Si(110), with one H on each top Si atom, surface Si atom (bonded to 3 Si, and to F of the adsorbate; level with the adsorbate-free surface's top heavy atom; one of 2 alike) beside reacted XeF2 (split into Xe (with no bond to the surface) and 2 × F (on Si)), coverage 0.80 per nm²
functional: r2SCAN ΔSCF on r2SCAN+rVV10 geometries
remark: its lab check passed, but had no case like this; other products may be lower
Si 2p3/2 binding energy (referenced to the vacuum level of the adsorbate-free surface, calibrated to one measured line): 105.02 eV
binding energy offset of the silicon 2p3/2 photoemission peak from the substrate's own peak: 1.14 eV
initial-state contribution to the Si 2p3/2 core-level shift relative to the substrate peak: 0.66 eV
ΔBE_final(Si 2p3/2) vs. substrate peak: 0.48 eV

amorphous SiO2 with 2.1 OSiMe3 and 2.1 OH per nm², surface Si atom (bonded to O and 2 C, and to F of the adsorbate; 1.3 Å below the adsorbate-free surface's top heavy atom) beside reacted MoF6 (split into CH3F5Mo (with CH3 from the slab, with no bond to the surface) and F (on Si)), coverage 0.69 per nm²
functional: PBEsol ΔSCF on r2SCAN+rVV10 geometries
remark: its lab check passed, but had no case like this; one small patch, and a learned potential made the glass; the surface is metastable, as it has a lower form; other products may be lower
Si 2p3/2 binding energy (referenced to the vacuum level of the adsorbate-free surface, calibrated to one measured line): 106.96 eV
binding energy offset of the silicon 2p3/2 photoemission peak from the substrate's own peak: -1.17 eV

bare NiSi(010), in the setting Pnma, whose b is the shortest axis, surface Si atom (bonded to 4 Ni, and to B of the adsorbate; 0.1 Å above the adsorbate-free surface's top heavy atom) beside reacted BCl3 (split into BCl2 (on Ni and Si) and Cl (on Si)), coverage 0.89 per nm²
functional: RPBE ΔSCF on r2SCAN+rVV10 geometries
remark: its lab check passed, but had no case like this; the thin slab distorts; the surface is metastable, as it has a lower form; other products may be lower
binding energy of the Si 2p3/2 photoemission line (zero at the Fermi level, calibrated using one measured line): 98.92 eV
binding energy offset of the silicon 2p3/2 photoemission peak from the substrate's own peak: -0.75 eV

bare (0001) face of beta-Si3N4, surface Si atom (bonded to 3 N, and to O of the adsorbate; 0.2 Å below the adsorbate-free surface's top heavy atom) beside reacted acetic acid (split into C2H3O (on N and Si) and OH (on Si)), adsorbed at a surface density of 0.67 × 10¹⁴ per cm²
functional: HSE06 ΔSCF on r2SCAN+rVV10 geometries
remark: its lab check passed, but had no case like this; the surface is metastable, as it has a lower form; other products may be lower
Si 2p3/2 binding energy (referenced to the vacuum level of the adsorbate-free surface, calibrated to one measured line): 107.93 eV
binding energy offset of the silicon 2p3/2 photoemission peak from the substrate's own peak: 1.12 eV